Calculated properties

1. monoclinic ordered GaP0.8Sb0.1As0.1 [Pm]: RPBE (remark: doubtful: it includes the strain energy of another functional's geometry) enthalpy of mixing ΔH_mix from the R3m end members Ga5P4As and Ga5P4Sb 1.566 meV atom⁻¹